Ca2La4CoNi3 [Cm, monoclinic] | vdW-DF-cx (remark: doubtful: it includes the strain energy of another functional's geometry) | energy of mixing ΔE_mix (reference states: CaLa2Ni2 and CaLa2Co2, both in space group Cmmm): -6.833 meV per atom